{"formula": "SrAg2Zn", "sg": "R3m", "xc": "DFT-HSE06", "formation energy [eV per atom]": -0.18}
{"formula": "LuScO₂BrCl", "sg": "Pmm2, orthorhombic", "xc": "rVV10", "remark": "doubtful", "mean electron effective mass [electron masses]": 2.46}